Calculations on TiGeSi (Fdd2) with r2SCAN+rVV10 yield a density of states within about 0.2 eV of the Fermi level of 0.339 states/eV per atom.
Calculations on InAlN2 (P-4m2, #115) (pressurized to 6 GPa) with PBEsol yield a volume of 12.3 Å³/atom.
With LDA, we obtain for Na2LiSb (P6_3/mmc, #194) a volume of 24.2 Å³/atom.
Calculations on Ti2Rh4SiGe (Cmmm, #65) with PBEsol (remark: doubtful: it relaxed to a cell whose proportions differ from the given one's by over 8%) yield a longitudinal speed of sound in a polycrystal of 6.000 km/s, a transverse speed of sound in a polycrystal of 2.836 km/s and an elastic Debye temperature of 397.7 K.
Calculations on VS2 (P6_3/mmc, #194) (lattice fixed to that of NbS2) with HSE06+D3(BJ) yield a theoretical band gap of 0.00 eV.
Calculations on TiO (P-62m) (-1.6% biaxial strain in the (10-10) plane) with GFN1-xTB (tight binding) yield a lowest optical phonon at the zone centre (negative if imaginary) of 165.9 cm⁻¹.
With LDA, we obtain for MgCuGaSe3 (Cm, #8) (remark: doubtful: the gap is so narrow that the bands may be crossed or inverted) a theoretical smallest direct gap of 0.139 eV.
Calculations on Ba2GaTaO6 (Fm-3m, #225) with r2SCAN+D3(BJ) yield a lowest optical phonon at the zone centre (negative if imaginary) of 134.0 cm⁻¹, a mean electronic relative permittivity of 4.490, a long-wavelength refractive index (mean over directions) of 2.119 and a birefringence (extraordinary less ordinary index) of 0.000.